compound; case; method; remark; result
Si_3≡C• defect near the interface of SiO2 on the polar faces of 4H-SiC; 0.8 Å into the 4H-SiC from interface 2, the C face, (000-1), of 4H-SiC against SiO2, total charge 0, reaction: C• + H2 → C-H + H; LC-ωPBE; "one path at one site in one model; the H2 is bound to the site; the released atom ends up bonded, not free; a doubtful saddle; no saddle lies above both ends; the same calculation in HSE06 missed its lab check"; "forward reaction barrier 0.00 eV; E_a,rev 1.13 eV"
a Si dangling bond (backed by three Si) near the interface of Al2O3 on Si(001); 0.9 Å into the Si from interface 1, the upper (001) face of Si against Al2O3, total charge 0, reaction: Si• + H2 → Si-H + H; HISS; "one path at one site in one model; the bonds that change differ from those named; the released atom ends up bonded, not free; the same calculation in HSE06 missed its lab check"; "forward reaction barrier 1.04 eV; E_a,rev 1.70 eV; ΔE_rxn -0.66 eV"
a Si dangling bond (backed by two Si and one O) near the interface of HfSiO4 on Si(001); 0.7 Å into the Si from interface 1, the upper (001) face of Si against HfSiO4, total charge 0, reaction: Si• + H2 → Si-H + H; r2SCAN; "one path at one site in one model; the released atom ends up bonded, not free; the same calculation in HSE06 missed its lab check"; forward reaction barrier 0.63 eV
an O vacancy near the interface of amorphous HfO2 on amorphous InGaZnO4; 6.7 Å into the amorphous InGaZnO4 from interface 2, total charge +1, reaction: H in the O vacancy → the vacancy + H on a nearby anion; HISS; "one path at one site in one model; not checked against measurements"; "forward reaction barrier 1.82 eV; E_a,rev 0.99 eV; ΔE_rxn 0.83 eV"